| formula | case | theory | remark | C-C distance in the transition state (breaking bond) [Å] | magnitude of the transition state's imaginary frequency (rigid slab) [cm-1] | net Bader charge on the adsorbate in the transition state [e] | zero-point correction to the forward barrier [eV] |
|---|---|---|---|---|---|---|---|
| the reaction CH3CO* → CH3* + CO* on Ru(0001) precovered with 13.8 O per nm² | 1.02 nm² cell | rev-vdW-DF2 | the layer rearranges into a higher form than its reference, and a lower one may exist | 1.86 | 387 | 0.03 | -0.04 |
| the reaction CC(CF3)O* → CF3CO* + C* on Rh(111) | - | rev-vdW-DF2 | - | 2.03 | 279 | -0.70 | -0.05 |
| the reaction CCHCC* → CCHC* + C* on Ir(211) | - | rev-vdW-DF2 | - | 2.15 | 391 | -0.99 | -0.06 |